DFT results

* Ag-decorated Σ13(510)/[001] STGB in bcc-Mo, dopant on Mo site, 3.95 dopant atoms/nm²: r2SCAN meta-GGA minimum Ag-Mo distance 2.94 Å, shortest Ag–Ag interatomic distance 3.15 Å, Bader-analysis charge state of the silver solute (negative = electrons gained) -0.37 e, Δδn (normal expansion, relative to clean GB) 0.17 Å